formula, case, theory, remark, intrinsic coercive field from the path's steepest slope (forward) [MV/cm], intrinsic coercive field from the path's steepest slope (backward) [MV/cm]
wurtzite Al0.75Sc0.25N co-doped with Zn on 8.33% of cation sites and O on 8.33% of anion sites, "σ = 0, Al32Sc12Zn4N44O4 SQS (one configuration), homogeneous P reversal, wurtzite → h-BN-like → inverted wurtzite", DFT (LDA), the same calculation in r2SCAN+rVV10 missed its lab check; real films switch at far lower fields, 13.6, 12.6
"Pca2₁ HfO2 with 12.5% Er on cation sites, compensated by vacancies on 3.12% of O sites", "fully relaxed at zero stress, one Hf28Er4O62 special quasirandom structure, uniform switching path that exchanges the polar and spacer layers", DFT (r2SCAN), the same calculation in r2SCAN+rVV10 missed its lab check; real films switch at far lower fields, 9.9, 4.2
"Pca2₁ ZrO2 with 6.25% Y on cation sites, compensated by vacancies on 1.56% of O sites", "film orientation (111), biaxial strain -1%, one Zr30Y2O63 SQS, switching path: uniform, via tetragonal", DFT (PBEsol), the same calculation in r2SCAN+rVV10 missed its lab check; real films switch at far lower fields, 6.9, 5.8
"Pca2₁ Hf0.5Zr0.5O2 with 3.12% Mg on cation sites, compensated by vacancies on 1.56% of O sites", "uniform cation-plane-crossing switching path through Pbcm (oxygen crosses), (111) film, ε_biax = +2%, one quasirandom Zr16Hf15MgO63 cell", r2SCAN+rVV10, this method missed its lab check; real films switch at far lower fields, 17.0, 15.9
polar orthorhombic (Pca21) ZrO2 with Ce on 6.25% of the cation sites, "(001) film at -3% biaxial strain, one quasi-random Zr30Ce2O64 cell, uniform polarization reversal with the polar and spacer layers swapping roles", DFT (LDA), the same calculation in r2SCAN+rVV10 missed its lab check; real films switch at far lower fields, 11.9, 12.0
polar orthorhombic (Pca21) ZrO2 with Si on 6.25% of the cation sites, "(111) film at -1% biaxial strain, one quasi-random Zr30Si2O64 cell, uniform polarization reversal with the polar and spacer layers swapping roles", DFT (LDA), the same calculation in r2SCAN+rVV10 missed its lab check; real films switch at far lower fields, 8.6, 8.1
lutetium-doped wurtzite AlN (33.3% of cation sites), "(0001) film, +2% biaxial strain, Al32Lu16N48 SQS cell, homogeneous polarization switching via the h-BN-like structure", DFT (PBEsol), the same calculation in r2SCAN+rVV10 missed its lab check; real films switch at far lower fields, 17.3, 17.4
polar Pca2₁ phase of HfO2 with 3.12 cat.% Nb and N on 1.56% of anion sites, "zero stress, one Hf31NbO63N SQS supercell, coherent switching path through the t-phase", r2SCAN+rVV10, this method missed its lab check; real films switch at far lower fields, 18.6, 20.7